{"compound": "TiVO4", "space_group": "Pnc2, No. 30", "method": "PBEsol+DMFT", "long-time d-shell moment in the paramagnet (maximum over sites) [μB]": 0.929, "maximum instantaneous local moment of a d shell [μB]": 1.535}
{"compound": "Ca2PdO4", "space_group": "Cmmm, No. 65", "method": "PBEsol+DMFT", "long-time d-shell moment in the paramagnet (maximum over sites) [μB]": 0.027, "maximum instantaneous local moment of a d shell [μB]": 1.108}
{"compound": "BaCo2Sn2", "space_group": "I4/mmm, No. 139", "method": "PBEsol+DMFT", "long-time d-shell moment in the paramagnet (maximum over sites) [μB]": 0.532, "maximum instantaneous local moment of a d shell [μB]": 1.510, "mass enhancement m*/m": 1.949}
{"compound": "L11 PtPd", "space_group": "R-3m", "method": "PBEsol+DMFT", "long-time d-shell moment in the paramagnet (maximum over sites) [μB]": 0.094, "maximum instantaneous local moment of a d shell [μB]": 0.745, "mass enhancement m*/m": 1.082}
{"compound": "PdNi8", "space_group": "I4/mmm", "method": "PBEsol+DMFT", "long-time d-shell moment in the paramagnet (maximum over sites) [μB]": 0.375, "maximum instantaneous local moment of a d shell [μB]": 1.044, "mass enhancement m*/m": 2.416}
{"compound": "ZrRuAl2", "space_group": "F-43m, No. 216", "method": "PBEsol+DMFT", "long-time d-shell moment in the paramagnet (maximum over sites) [μB]": 0.048, "maximum instantaneous local moment of a d shell [μB]": 1.477}
{"compound": "Ba2NiTeO6", "space_group": "Fm-3m, No. 225", "method": "PBEsol+DMFT", "remark": "not the ground state", "long-time d-shell moment in the paramagnet (maximum over sites) [μB]": 1.868, "maximum instantaneous local moment of a d shell [μB]": 1.905}
{"compound": "Co2HfGa", "space_group": "P4/mmm, No. 123", "system": "+1.5% isotropic strain within the (001) plane", "method": "PBEsol+DMFT", "long-time d-shell moment in the paramagnet (maximum over sites) [μB]": 0.233, "maximum instantaneous local moment of a d shell [μB]": 1.423, "mass enhancement m*/m": 1.414}
{"compound": "ZnVAlO4", "space_group": "Imma, No. 74", "method": "PBEsol+DMFT", "long-time d-shell moment in the paramagnet (maximum over sites) [μB]": 1.962, "maximum instantaneous local moment of a d shell [μB]": 2.158}
{"compound": "HfPdGe", "space_group": "P-6m2, No. 187", "method": "PBEsol+DMFT", "long-time d-shell moment in the paramagnet (maximum over sites) [μB]": 0.000, "maximum instantaneous local moment of a d shell [μB]": 0.787, "mass enhancement m*/m": 1.007}
{"compound": "SnMoS2Se2", "space_group": "P-6m2", "method": "PBEsol+DMFT", "long-time d-shell moment in the paramagnet (maximum over sites) [μB]": 0.053, "maximum instantaneous local moment of a d shell [μB]": 1.780}
{"compound": "ZrTiCo2Si2", "space_group": "Imma, No. 74", "method": "PBEsol+DMFT", "long-time d-shell moment in the paramagnet (maximum over sites) [μB]": 0.200, "maximum instantaneous local moment of a d shell [μB]": 1.619, "mass enhancement m*/m": 1.232}